First-principles data

1. an O vacancy with added H near the interface of amorphous SiO2 on amorphous InGaZnO4 (model 2), 5.7 Å into the amorphous SiO2 from interface 1: HSE06 hybrid DFT (remark: one site in one model; not checked against measurements) binding energy relative to interstitial H 5.0 Å into amorphous SiO₂, bound positive, Fermi level at the amorphous InGaZnO₄ conduction band edge -0.16 eV